Computed values

At the DFT-LDA level, VWS2Se2 (P-6m2) shows a DOS within ~0.2 eV of E<sub>F</sub> of 0.528 states/eV per atom and a max. atomic spin moment m<sub>s</sub> of 0.004 μB.
At the PBE+D3(BJ) level, W<sub>2</sub>S<sub>3</sub>Se (P3m1) ((0001) in-plane biaxial strain of +0.5%) shows a V/N of 18.1 Å³ per atom.
At the PET-MAD-S 1.6+D3(BJ) (machine-learned potential) level, WSeTe (P-6m2) shows an E<sub>f</sub> of -0.33 eV/atom.
In the lab, ZrSiO4 (body-centred tetragonal, I41/amd) shows a band gap of 6.5 eV (approximate experimental value). At the PBE0 level, zirconium orthosilicate (Cmmm) shows a calculated energy gap of 3.79 eV.
In the lab, unstrained Ga0.5In0.5P (CuPt-ordered, R3m) shows a band gap of 1.85 eV (298 K, ordered alloy, smallest gap observed). According to DFT (PBEsol), CuPt-ordered GaInP<sub>2</sub> (R3m) ((0001) in-plane biaxial strain of +1.5%) has a calculated energy gap of 0.58 eV.
According to DFT (PBE), CoFeMn<sub>2</sub> (Pmm2) (-2% uniaxial deformation along [001]) (remark: doubtful) has a DOS within ~0.2 eV of E<sub>F</sub> of 1.171 states/eV per atom, a mean magnitude of the group velocity on the Fermi surface of 2.693 10⁵ m/s, an E(ε) − E(0) of 5.604 meV per atom and a σ<sub>uniaxial</sub> (tensile > 0) of -8.866 GPa.
At the DFT (PBE) level, a nanosheet of germanium monoselenide (lattice fixed to that of SnSe) shows an electron affinity (EA) of 3.83 eV.
At the DFT (PBE) level, NiPtGeSi (P4mm) ((010) in-plane biaxial strain of +3%) shows a calculated energy gap of 0.00 eV.
At the AM05 level, BiRuLa<sub>2</sub>O<sub>6</sub> (Fm-3m) (remark: doubtful: it includes the strain energy of another functional's geometry) shows an E<sub>f</sub> of -1.78 eV/atom.
At the PBE0@PBE level, GaInY<sub>2</sub>O<sub>6</sub> (R3) (under an applied pressure of 16 GPa) shows a calculated energy gap of 5.55 eV.
According to DFT (PBEsol), Al<sub>2</sub>Cu<sub>3</sub>Ni<sub>2</sub> (R3m) ((0001) in-plane biaxial strain of -3%) (remark: doubtful) has an E(ε) − E(0) of 23.70 meV per atom and a mean in-plane stress σ<sub>∥</sub> (positive = tensile) of -10.39 GPa.
According to r2SCAN meta-GGA, InPt<sub>2</sub>YP (P4/nmm) has an E<sub>f</sub> of -0.86 eV/atom.